DFT results

According to r2SCAN, YCuAuIn (F-43m) has a per-atom electron population of the occupied Y(4d) states of 2.4, a band center ε_4d − E_F of occupied Y states of -2.62 eV, a per-atom electron population of the occupied Cu(3d) states of 9.8, a band center ε_3d − E_F of occupied Cu states of -2.85 eV, a per-atom electron population of the occupied Au(5d) states of 9.6 and a band center ε_5d − E_F of occupied Au states of -5.06 eV.